Computed values

| Formula | Theory | Remark | Formation energy of the Cu vacancy [eV] | Formation energy of the Cu self-interstitial [eV] |
|---|---|---|---|---|
| Cu self-diffusion along the Σ13 (510)[001] symmetric tilt grain boundary in fcc Cu | GGA-PBEsol | the same calculation in r2SCAN missed its lab check | 0.31 | 0.21 |